Calculated properties

1. Ca<sub>2</sub>HfCrC<sub>2</sub>N<sub>2</sub> in P6<sub>3</sub>/mmc, #194: r2SCAN volumetric mass density 6.05 g cm⁻³, formation energy with respect to competing phases 56 meV per atom, cohesive energy 5.79 eV per atom, total DOS at the Fermi energy 0.12 per eV per atom
2. NaCr<sub>5</sub>C<sub>9</sub>Se<sub>8</sub> in C2/m, #12: LDA compression modulus 53 GPa
3. GaNbO<sub>4</sub> in I4<sub>1</sub>/a, #88: HSE06 calculated lowest direct bandgap 4.59 eV
4. BiGaZrO<sub>5</sub> in P2<sub>1</sub>/c, #14: r2SCAN+rVV10 volumetric mass density 7.37 g cm⁻³, formation energy with respect to competing phases 44 meV per atom, cohesive energy 5.71 eV per atom
5. (1 0 0) Tb<sub>3</sub>SnB surface in Pm-3m, #221: r2SCAN γ<sub>surf</sub> 1.1 J/m²
6. (1 0 3) GdCo surface in I4<sub>1</sub>/amd, #141: r2SCAN γ<sub>surf</sub> 1.4 J/m²
7. ScNi5 in P6/mmm, (11-22) surface: r2SCAN γ<sub>surf</sub> 2.3 J/m²
8. LaCrMoN4 in Imm2: r2SCAN calculated E<sub>g</sub> 0.0 eV
9. CuTiS<sub>2</sub> in P2<sub>1</sub>/m, #11: r2SCAN+rVV10 V/N 17 A^3/atom
10. Mn2IrAl in Pnma: r2SCAN volumetric mass density 9.77 g cm⁻³, formation energy with respect to competing phases -17 meV per atom, cohesive energy 4.86 eV per atom, total DOS at the Fermi energy 0.44 per eV per atom
11. Sc<sub>4</sub>BN<sub>5</sub> in P2<sub>1</sub>, #4: r2SCAN formation energy -1.9 eV per atom
12. CaMg<sub>5</sub>Bi<sub>3</sub> in C2/c, #15: r2SCAN V/N 28 A^3/atom
13. CaCoC in P42/mmc: r2SCAN (remark: the magnetic order is undecided) total magnetic moment per atom 0.3 μ_B/atom
14. Ni<sub>23</sub>P<sub>6</sub> in Fm-3m, #225, double counting: fixed, bands: pbesol, kelvin: 600: PBEsol+DMFT at 600 K with a fixed double counting magnetic-ion PDOS normalized to the total DOS at the poorer DMFT gap edge (0 when the gap is absent or determined by a wide band) 0.00 %
15. Rb<sub>3</sub>SeS<sub>2</sub> in Immm, #71: r2SCAN+rVV10 volumetric mass density 2.92 g cm⁻³, formation energy with respect to competing phases 25 meV per atom, cohesive energy 2.97 eV per atom
16. Sr<sub>3</sub>Au<sub>2</sub>O<sub>4</sub> in C2/m, #12: r2SCAN volumetric mass density 7.13 g cm⁻³, formation energy with respect to competing phases 49 meV per atom, cohesive energy 4.68 eV per atom